Simulation summary

Compound	Case	Functional	Remark	Result
α-quartz SiO2(0001) with 9.7 geminal silanols per nm² after addition of 4.2 HCl per nm²	recoil ejection of H2O from the surface, whole H2O group kicked along the outward surface normal, 1 O–Si bond to the surface, group's O atom 3.30 Å below the topmost atom, 1.44 nm² cell, 0 K	r2SCAN molecular dynamics	not checked against measurements; may be off, as the trajectory didn't conserve energy well	estimated asymptotic outward kinetic energy of H2O for an initial recoil energy of 7.016 eV 0.21 eV
amorphous InGaZnO4 bearing OH, reconstructed and then loaded with 5.2 HCl per square nanometre	recoil ejection of H2O from the surface, outward-normal kick to the whole H2O, not covalently bound, O 1.08 Å below the topmost atom, 1.16 nm² surface cell at 0 K	r2SCAN molecular dynamics	not checked against measurements; a learned potential made the glass	estimated asymptotic outward kinetic energy of H2O for an initial recoil energy of 1.184 eV 0.08 eV; estimated asymptotic outward kinetic energy of H2O for an initial recoil energy of 1.973 eV 0.91 eV